Q: What does DFT-r2SCAN give for the neutral Ni vacancy (V(Ni)) (next to 2 Ni, 2 Pd and 6 Si) in Ge2Ni7PdSi6 in Pm, No. 6 (32-site supercell)?
A: The density of states within about 0.4 eV of the Fermi level is 0.293 states/eV per atom.

Q: What does DFT-r2SCAN give for the (100) surface of Sr2Pd2Al in Fdd2 (5.1 Å film)?
A: The density of states within about 0.2 eV of the Fermi level is 0.616 states/eV per atom.

Task: estimate the DFT-PBEsol result for Ga5PtRh4 in P4/mmm, No. 123.
Answer: density of states within about 0.4 eV of the Fermi level 0.350 states/eV per atom

Task: estimate the HSE03 result for a Cu dopant on a Si site (Cu(Si)) in D03 Fe3Si (25% Cu-doped).
Answer: density of states within about 0.4 eV of the Fermi level 0.484 states/eV per atom, spin polarisation near the Fermi level -50.17 %, net spin moment of the cell 34.12 μB and largest spin moment on one atom 3.045 μB

Task: estimate the DFT-r2SCAN result for CaGa2NiRu(1 0 0) surface in I-4m2, No. 119 (6.2 Å thick film).
Answer: density of states within about 0.2 eV of the Fermi level 0.523 states/eV per atom

Q: What does DFT-HSE06 give for BeP2Rb4(11-20) surface in R-3m, No. 166 (8.6 Å thick film)?
A: The computed band gap is 0.7 eV.

Q: What does DFT-PBEsol give for O4SbV in P21/c, No. 14 (remark: not the ground state)?
A: The formation energy is -1.8 eV per atom.

Task: estimate the r2SCAN+D3(BJ) result for a Sb dopant on a S site (Sb(S)) in S2Se8Zr5 in P-1, No. 2 (1 out of 4).
Answer: substitution energy 3.2 eV

Task: estimate the DFT-r2SCAN result for GaN4PZn2(1 0 0) surface in I-4, No. 82 (4.5 Å thick film).
Answer: surface energy 2.5 J/m²

Task: estimate the DFT (LDA) result for an Au dopant on a Pb site (Au(Pb)) (site 1 of 2) in MgPb4S5 in C2/m, No. 12 (1 out of 12).
Answer: computed widest gap near the Fermi level 0.673 eV and computed gap between filled and empty levels 0.000 eV

Q: What does DFT-HSE06 give for the (100) surface of Cd4HgS3Se2 in Imm2 (8.4 Å film)?
A: The electron affinity is 4.1 eV.

Q: What does DFT-r2SCAN give for HfSnZr(0 0 1) surface in P4/nmm, No. 129 (7.9 Å thick film)?
A: The surface energy is 1.1 J/m².

Task: estimate the HSE12s result for AgAlSr2(0 1 0) surface in P21/m, No. 11 (4.7 Å thick film) (remark: doubtful: it includes the strain energy of another functional's geometry).
Answer: surface energy 0.6 J/m²

Task: estimate the DFT-PBEsol result for PbS2 in Pa-3, No. 205.
Answer: computed widest gap near the Fermi level 0.662 eV and computed gap between filled and empty levels 0.662 eV

Q: What does DFT-PBEsol give for In3ScTi3 in P63/m, No. 176?
A: The formation energy is -0.2 eV per atom.

Q: What does r2SCAN+rVV10 give for GeI2 in P-3m1, No. 164?
A: The computed smallest direct gap is 2.224 eV.

Task: estimate the DFT (LDA) result for a neutral H interstitial in K3TeH in Pm-3m (40-atom cell, from the pure elements) (remark: doubtful: it includes the strain energy of another functional's geometry).
Answer: formation energy 1.3 eV

Q: What does DFT-r2SCAN give for a Zn dopant on an Al site (Zn(Al)) in AlAu2Ca in Pnma, No. 62 (1 out of 8)?
A: The density of states within about 0.4 eV of the Fermi level is 0.326 states/eV per atom.

Q: What does r2SCAN+rVV10 give for GePt2Si in Pmma, No. 51?
A: The density of states within about 0.2 eV of the Fermi level is 0.150 states/eV per atom.

Q: What does DFT-r2SCAN give for Zn substituting for Ga (site 1 of 4) in Ga4Al4NP7 in P1 (1 in 8)?
A: The substitution energy is 1.1 eV.

Q: What does rVV10 give for a neutral Ag vacancy in Ag2RhCl6 in R-3 (36-atom cell)?
A: The density of states within about 0.4 eV of the Fermi level is 0.906 states/eV per atom.

Task: estimate the DFT-PBEsol result for the (110) surface of Ir2PdGa3 in P4/mmm (6.2 Å film).
Answer: surface energy 1.6 J/m²

Task: estimate the DFT-PBEsol result for a Fe dopant on a Ni site (Fe(Ni)) in CaCu4Ni2 in I4/mmm, No. 139 (1 out of 8).
Answer: density of states within about 0.4 eV of the Fermi level 0.625 states/eV per atom, spin polarisation near the Fermi level -17.80 %, net spin moment of the cell 3.468 μB and largest spin moment on one atom 2.674 μB

Q: What does PET-OMat-S (machine-learned potential) give for FeIr2Rh in I4/mmm, No. 139?
A: The shear modulus (Hill average) is 171.4 GPa, the Young's modulus (Hill average) is 381.4 GPa, the elastic constant C11 is 308.1 GPa, the elastic constant C12 is 95.18 GPa, the elastic constant C13 is 81.70 GPa and the elastic constant C33 is 345.8 GPa.

Q: What does DFT-r2SCAN give for As substituting for Ge (site 3 of 3) in ZrCo6Ge6 in Immm (1 in 12)?
A: The lattice constant a is 5.040 Å, the lattice constant b is 7.654 Å, the lattice constant c is 8.707 Å, the mean distance from the doped site to its 6 nearest neighbours is 2.393 Å and the change in volume per atom is 0.106 %.

Q: What does optB88-vdW give for AgHf2Zn2(1 0 0) surface in P4/mbm, No. 127 (10.0 Å thick film) (remark: doubtful: it includes the strain energy of another functional's geometry)?
A: The surface energy is 2.0 J/m².

Q: What does DFT-r2SCAN give for a neutral La vacancy in KLaTi2O6 in Imm2 (40-atom cell)?
A: The net spin moment of the cell is 3 μB and the largest spin moment on one atom is 0.210 μB.

Task: estimate the DFT-r2SCAN result for a Fe dopant on a Ni site (Fe(Ni)) in CuAl2-type NiTa2 in I4/mcm, No. 140 (1 out of 8).
Answer: substitution energy 0.7 eV

Q: What does MGGAC give for the neutral Rh vacancy (V(Rh)) in CaMg8Rh4 in C2/m, No. 12 (26-site supercell)?
A: The density of states within about 0.4 eV of the Fermi level is 0.447 states/eV per atom.

Task: estimate the DFT-PBEsol result for Mg3MnO4 in I4/mmm (remark: not the ground state).
Answer: transverse speed of sound in a polycrystal 4.937 km/s and elastic Debye temperature 762.2 K

Q: What does DFT-HSE06 give for a Ti dopant on a vanadium site (Ti(V)) (site 1 of 3) in Rh4RuV3 in Amm2, No. 38 (1 out of 12)?
A: The spin polarisation near the Fermi level is 11.67 % and the largest spin moment on one atom is 2.021 μB.

Task: estimate the SevenNet-l3i5 (machine-learned potential) result for an Ag dopant on a Mg site (Ag(Mg)) (site 5 of 7) in AlMg14Zr in Amm2, No. 38 (1 out of 28).
Answer: substitution energy -0.3 eV